Simulation summary

1. Si(100)(2×1) with two Cl atoms per dimer (one on each Si), etch step (*Si)2(*SiCl)SiCl + HCl(g) → (*Si)2SiCl2 + *SiHCl (HCl breaking the Si-Si dimer bond; biaxially strained by +2%), lateral cell size: 1.23 nm²: transition-state theory on RPBE//r2SCAN+rVV10 (remark: r2SCAN+rVV10 missed its lab check on barriers; a lower path may exist) log10 of the rate of crossing the barrier in s⁻¹ (from the gas at 1 Torr, per free site, 25 °C) -34.1, log10 of the rate of crossing the barrier in s⁻¹ (from the gas at 1 Torr, per free site, 250 °C) -18.3, log10 of the rate of crossing the barrier in s⁻¹ (from the gas at 1 Torr, per free site, 600 °C) -9.8
2. SiMeCl3 adsorbed on Si0.5Ge0.5(100)-(2×1), with one H on each dimer atom, 0.82 intact molecules per nm²: HSE06-D3//r2SCAN+rVV10 (remark: not checked against measurements; one random arrangement of the alloy) adsorption energy (negative if bound) -0.49 eV
3. HCHO adsorbed on the (131) surface of C54-phase TiSi2 with mixed Si/Ti termination (lattice parameters a < b < c): r2SCAN+rVV10//rev-vdW-DF2 (remark: the same calculation in rev-vdW-DF2 missed its lab check) adsorption energy (negative if bound) -2.47 eV, formation energy (against CH4(g), H2O(g) and H2(g)) 0.15 eV
4. CSb3Zr5 (P63/mcm, no. 193), after r2SCAN structural relaxation: LAK + Boltzmann transport with a constant relaxation time (remark: the same calculation in r2SCAN missed its lab check on Hall coefficients for a constant mean free path) ordinary weak-field Hall coefficient at 295 K (negative if electron-like) (field along a) -4.39 ×10⁻¹⁰ m³/C, ordinary weak-field Hall coefficient at 295 K (negative if electron-like) (field along c) -24.2 ×10⁻¹⁰ m³/C, ordinary weak-field Hall coefficient at 295 K (negative if electron-like) (averaged over directions) -11.0 ×10⁻¹⁰ m³/C
5. L12 Al3Sc(111) / 1 atomic plane of rock-salt TiN(001) / L12 Al3Sc(111) junction, bottom layer first, surface-cell ratio 3:10:3, strain ≤ 2.3%, close-packed directions parallel, both leads aligned: r²SCAN (remark: an idealized interface) net Bader charge per area of the lower Al3Sc 1.5 e/nm², net Bader charge per area of the TiN -3.0 e/nm², net Bader charge per area of the upper Al3Sc 1.5 e/nm²
6. gold adatom defect on an unsupported 2H-MoS2 monolayer with 4% in-plane biaxial tensile strain: r2SCAN+rVV10 (remark: not checked against measurements) binding energy of the free neutral atom to the sheet (positive if bound) 1.07 eV
7. ferroelectric Pca2_1 Hf0.5Zr0.5O2(001) film sandwiched between Mo(110) electrodes under short-circuit conditions, 8 cation planes thick, ordered alloy, bcc Mo strained to fit the film, abrupt single-domain model, polarization counted from cubic fluorite, polarized from bottom to top, with one O moved from the film's outermost layer into the electrode at the bottom interface, one per 79 Å², neutral cell: r2SCAN+rVV10 (remark: not checked against measurements; the moved atom left the layer that it was put in) number of electrons that the defect gives the bottom electrode's own atoms (Bader) -0.13, number of electrons that the defect gives the top electrode's own atoms (Bader) -0.02, Bader charge of the moved O -1.10 e, depth of the moved O past the electrode's first metal plane 0.42 Å
8. reaction Ru(cymene)(chd)* → Ru(cyclo[CH2CHCHCHCHCH])(cymene)* + H* on Ru(0001) precovered with 0.6 cymene per nm², 1.59 nm² cell, chd: 1,3-cyclohexadiene, cymene: p-cymene: harmonic transition-state theory on r2SCAN+rVV10//rev-vdW-DF2 (remark: the same calculation in rev-vdW-DF2 missed its lab check on clean surfaces' barriers; any barrier to entering the layer is left out; may be too fast, as any rise to the separated fragments isn't counted) log10 of the reaction probability per collision from the gas (300 °C, if the layer doesn't block it) 0.0
9. indium gallium zinc oxide (InGaZnO4) (P2/m, no. 10), Va(Zn)–Si(Ga) pair, Ga and Zn ordered in rows, charge -1, C1 symmetry, local vibrational mode: the 4th highest of 4: r²SCAN (remark: its lab check passed, but had no case like this) harmonic wavenumber 792 cm-1, harmonic wavenumber (³⁰Si in place of ²⁸Si at the defect's Si) 784 cm-1, harmonic wavenumber (¹⁸O in place of ¹⁶O at an O 1.67 Å from the defect's Si) 770 cm-1
10. PtTe (R-3m): RPBE + Boltzmann transport with electron-phonon scattering (remark: the same calculation in r2SCAN missed its lab check on Hall coefficients for a constant mean free path; without dispersion, so weakly bound layers or chains may lie too far apart) ordinary weak-field Hall coefficient at 295 K (negative if electron-like) (field along a) 2.05 ×10⁻¹⁰ m³/C, ordinary weak-field Hall coefficient at 295 K (negative if electron-like) (field along c) 2.90 ×10⁻¹⁰ m³/C, ordinary weak-field Hall coefficient at 295 K (negative if electron-like) (averaged over directions) 2.33 ×10⁻¹⁰ m³/C, phonon-limited Hall mobility at 295 K (from the means over directions) 14 cm²/(V s)
11. Mo–O bond cleavage in MoO2(OH)-OMoO2OH (MoO3 cluster model) by acetic acid in aqueous solution, 3 added explicit waters, c(etchant) = 1 mol/L, via initial addition of the new group to the metal: LC-ωPBE-D3(BJ)/SMD//B3LYP-D4 (remark: this method missed its lab check; includes the metal's uptake of water; the metal may hold too few waters; forms with a further bridge, which can be much lower, were left out) Gibbs energy of the product complex relative to the separated reactants (25 °C) 50.9 kJ/mol
12. a-HfO2 slab with 6.7 surface OH per nm², reaction O-H* + RuCpEt(CO)2 → O-RuEt(CO)2* + CpH (RuCpEt(CO)2 = dicarbonyl(cyclopentadienyl)(ethyl)ruthenium), 1.19 nm² periodic slab model: HSE06-D3(BJ)//r2SCAN+rVV10 (remark: r2SCAN+rVV10 missed its lab check on barriers; a higher saddle may lie on the way; one patch of a glass that a learned potential made) activation barrier (from the adsorbed state) 1.66 eV, transition-state energy (relative to the separated reactants) 0.39 eV